Computed values

With LAK on r2SCAN geometries, we obtain for a Zn atom (bonded to 4 O; 3.18 Å from the defect) at an O vacancy holding one H (charge -1; as H on metal; the missing O was bonded to 1 Ga and 2 Zn; nearest metals Ga at 1.6 Å, Zn at 2.4 Å, Zn at 2.8 Å, Zn at 3.3 Å and Ga at 3.3 Å) in InGaZnO₄ in a low-density amorphous state at 5.53 g/cm³ (remark: such values missed their lab check; a learned potential made the glass; metals trap two of the electrons, and in HSE06 such forms are almost never as stable as charge +1) a ⁶⁷Zn quadrupolar coupling constant C_Q of -22.1 MHz.